DFT results

Within r²SCAN, a-Co59Y25B16 (remark: a learned potential made the glass) is found to have a phonon heat capacity C_v(100 K) in the harmonic approximation of 0.234 kJ/(kg K), a phonon heat capacity C_v(150 K) in the harmonic approximation of 0.303 kJ/(kg K), a phonon heat capacity C_v(200 K) in the harmonic approximation of 0.341 kJ/(kg K), a phonon heat capacity C_v(250 K) in the harmonic approximation of 0.365 kJ/(kg K), a phonon heat capacity C_v(300 K) in the harmonic approximation of 0.380 kJ/(kg K) and a phonon heat capacity C_v(400 K) in the harmonic approximation of 0.397 kJ/(kg K).

Within r²SCAN+rVV10, melt-quenched amorphous (SnO2)0.65(ZnO)0.35 (remark: a learned potential made the glass) is found to have a phonon heat capacity C_v(500 K) in the harmonic approximation of 0.470 kJ/(kg K) and a phonon heat capacity C_v(600 K) in the harmonic approximation of 0.484 kJ/(kg K).